| Crystal | Space group | System | Method | Remark | Result |
|---|---|---|---|---|---|
| Ba3SrCa2Te6(512) surface | C2/m, no. 12 | terminated by BaCaTe2 (out of Ba3SrCa2Te6) over Ba3SrCa2Te6, from the bulk band edges | HSE | - | EA 2.54 eV |
| Bi2OS2(100) surface | C2/m, no. 12 | terminated by S over Bi, from the bulk band edges | r2SCAN+rVV10 | - | E_vac − E_VBM 5.42 eV |
| ordered In1.5Ga0.5O3 | R-3, no. 148 | point defect Mg_In | r2SCAN with HSE06 band edges | further charges may be stable | ZPL (e⁻ capture at q = 0) 1.94 eV; lattice relaxation energy for electron capture by the 0 charge state 1.02 eV; average phonon energy for electron capture in charge state 0 49 meV; lower limit of the Huang-Rhys parameter for electron capture at q = 0 21.1; configuration-coordinate crossing-point barrier for electron capture by the 0 charge state 0.21 eV; peak emission energy Eem for electron capture at charge 0 (if radiative) 0.92 eV |
| alpha-Al2O3 | R-3c | interstitial Cu | PBE0 | the host may rearrange around Cu_i(-1) | metastable (0/-) CTL above the VBM 7.14 eV |
| TiO2 | I41/amd | Al migration by the vacancy mechanism, anatase, on Ti's site, paired with a vacancy of Ti, charge -5 | r²SCAN | The guest and the vacancy have formal charges of one sign, so they may repel, and be kept together only by the definition | migration barrier within the (1 0 -1) plane 2.32 eV; highest saddle-point energy for solute jumps 2.32 eV; upper limit on E_mig for 3D diffusion 2.63 eV |
| Ba5In4Te4S7 | Imm2, no. 44 | - | r2SCAN+rVV10 | - | distance between the nearest indium and sulfur atoms 2.43 Å; distance between the nearest indium and tellurium atoms 2.80 Å; distance between the nearest barium and sulfur atoms 3.11 Å |
| inverse Heusler Fe2NiGa(100) surface | - | terminated by half a plane of FeGa over FeNi | r²SCAN | - | local magnetic moment of the topmost Fe atoms 3.12 Bohr magnetons; local magnetic moment of the topmost Ni atoms 0.61 Bohr magnetons |
| NiPtSi2 | P21/m, no. 11 | dilute solid solution of antimony | r²SCAN | it replaces Si; with a chemical potential of -0.37 eV for the replaced atom | solution energy referenced to the solute's elemental chemical potential 1.00 eV |